Calculated properties

Task: estimate the PET-OMAD-S (machine-learned potential) result for neutral v_W (next to 1 Mo, 1 Nb, 3 Ta and 9 W) in Mo1 Nb1 Ta1 W5 in #160 (relative to the pure elements, supercell of 32 atoms).
Answer: formation energy E_f 3.25 eV